crystal, symmetry, theory, result
MoTe4Zr, Pmmn, vdW-DF2, density of states within about 0.4 eV of the Fermi level 0.719 states/eV per atom
CrPtZr2, Cmmm, HSE, density of states within about 0.4 eV of the Fermi level 0.658 states/eV per atom; spin polarisation near the Fermi level -28.13 %; largest spin moment on one atom 3.275 μB
CGe2Si6Sn3, C2, N12, density of states within about 0.4 eV of the Fermi level 0.086 states/eV per atom
ordered WTiGe0.5Si3.5, P4mm, HSE, density of states within about 0.4 eV of the Fermi level 0.257 states/eV per atom
In2O8PW, Cmmm, GGA-PBEsol, density of states within about 0.4 eV of the Fermi level 0.200 states/eV per atom; shear modulus (Hill average) 89.56 GPa; Young's modulus (Hill average) 233.8 GPa; Poisson's ratio (Hill average) 0.306; longitudinal speed of sound in a polycrystal 6.662 km/s; transverse speed of sound in a polycrystal 3.525 km/s
GaY2Zn, Immm, GGA-PBEsol, density of states within about 0.4 eV of the Fermi level 0.647 states/eV per atom; highest zone-centre vibration of the computed cell 191.6 cm⁻¹
ordered Sn0.5Ge0.5C2, P3m1, GGA-PBEsol, density of states within about 0.4 eV of the Fermi level 0.175 states/eV per atom
Au5Cu2Hg, I4/mmm, GGA-PBEsol, density of states within about 0.4 eV of the Fermi level 0.295 states/eV per atom; highest zone-centre vibration of the computed cell 183.4 cm⁻¹